Simulation summary

With HSE06-D3(BJ)//r2SCAN+rVV10, we obtain for the reaction H* + H* → H2(g) (recombinative desorption) at two bonded surface atoms (Ga-H and N-H) on otherwise clean GaN(11-20) surface (1.14 nm² surface cell) (remark: not checked against measurements) an overall reaction energy, products separated of 1.29 eV, a reaction energy to the adsorbed products, before desorption of 1.13 eV and an energy required to desorb the gaseous product of 0.17 eV. Calculations on the loss of one H atom from adsorbed NH₂NH to the Ru(0001) surface, leaving NHNH* and H*, at a fluorine precoverage of 9.8 atoms per nm² (surface cell area 1.02 nm²) with r2SCAN+rVV10//rev-vdW-DF2 (remark: not checked against measurements) yield a reaction energy E_rxn, non-interacting separate adsorbates of 0.95 eV. With optB88-vdW//r2SCAN+rVV10, we obtain for the reaction 2 SiC4H11O3* → SiC4H10O3* + C4H10 + SiH2O3* at a full inhibitor layer of butyltrihydroxysilane (bound by Si(nBu)(OH)3 → SiC4H11O3* + ½ H2; 5.4 per nm²) on bare (110) face of tungsten (1.48 nm² supercell) (remark: r2SCAN+rVV10 missed its lab check on layers' densities and losses; other bonds change too; the products may lie far above their lowest places) a reaction energy ΔE, products in the adsorbed state of -0.28 eV. With optB88-vdW//r2SCAN+rVV10, we obtain for the reaction O-H* + HfI4 → O-HfI3* + HI at a full inhibitor layer of ethanol (bound by EtOH + OH* → C2H5O* + H2O; 5.9 per nm²) on a-HfO₂ with a surface OH coverage of 6.7 per nm² (1.19 nm² supercell) (remark: not checked against measurements; one patch of a glass that a learned potential made; the separated products may be too high) an E(separated products) − E(separated reactants) of -0.05 eV. With optB88-vdW//r2SCAN+rVV10, we obtain for the reaction [C5H7O2]* + Hf(OiPr)4 → OiPr* + [C5H7O2]Hf(OiPr)3* (Hf(OiPr)4 = tetraisopropoxohafnium) at a full inhibitor layer of acetylacetone (enol) (bound by Hacac → C5H7O2* + ½ H2; 2.7 per nm²) on bare Cu(111) (1.48 nm² cell) (remark: not checked against measurements; a product has no bond to the surface, and might desorb) a reaction energy from the separated reactants to the adsorbed products of -1.41 eV. With r2SCAN+rVV10, we obtain for the reaction [C4H10O3P]H* + MoO2Cl2 → [C4H10O3P]MoOCl2(OH)* at a full inhibitor layer of butylphosphonic acid (bound by BuPO3H2 + OH* → PC4H10O3* + H2O; 4.5 per nm²), less one molecule per cell, on hydroxylated m-ZrO₂(-111) surface (4.5 bridging OH/nm²) (1.33 nm² supercell) (remark: not checked against measurements; a chelated product may be lower; the reference layer relaxed to a lower form) a reaction energy from the separated reactants to the adsorbed products of -0.17 eV. Calculations on the reaction MoCl5 → MoCl4(NH)* + Cl* (in which its Mo-Cl bond parts, with what it took from the surface in brackets) on AlN(0001) slab in which three of every four top aluminum atoms carry NH₂ and the fourth carries NH₃ (1.00 nm² supercell) with optB88-vdW//r2SCAN+rVV10 (remark: not checked against measurements; other bonds change too; the polar slab has an unscreened field) yield an E(adsorbed products) − E(separated reactants), with the surface annealed of -2.71 eV. With rev-vdW-DF2, we obtain for the bond scission of adsorbed CCHCHCCCH₂CC that gives CCHCHCCCHCC* and H* on iridium (211) (remark: not checked against measurements) a reaction energy E_rxn, non-interacting separate adsorbates of 0.01 eV. Calculations on the etch step (*Si)SiCl3 + H(g) → *Si• + SiHCl3(g) (H• breaking the last Si-Si back bond) on Si(111), with one H on each top Si atom (1.15 nm² cell) with HSE06-D3(BJ)//r2SCAN+rVV10 with a CCSD(T) cluster correction (remark: not checked against measurements) yield an energy of reaction between the separated reactants and the separated products of -0.76 eV, a reaction energy before product desorption, relative to the separated reactants of -1.14 eV and an E_des(product) of 0.38 eV. Calculations on the loss of CH₃* from Al(CH₃)* to leave Al* on the Rh(111) facet with r2SCAN+rVV10//rev-vdW-DF2 (remark: this method puts whole depositions too far uphill; the slab's lower magnetic state isn't used) yield a reaction energy E_rxn, non-interacting separate adsorbates of 0.52 eV. Calculations on the reaction Ir(cyclo[CCH2CH2CHCHCH2CH2CH])* → Ir* + cyclo[CCH2CH2CHCHCH2CH2CH]* on Si-terminated IrSi(011) (axes b < a < c) with rev-vdW-DF2 (remark: this method puts whole depositions too far uphill) yield a reaction energy E_rxn, non-interacting separate adsorbates of 1.58 eV. Calculations on the reaction SiIN(C(CH3)(NCH3))(CH3)* → SiN(C(CH3)(NCH3))(CH3)* + I* on Si-terminated CoSi2(111) with RPBE//rev-vdW-DF2 (remark: not checked against measurements) yield a reaction energy E_rxn, non-interacting separate adsorbates of -0.69 eV.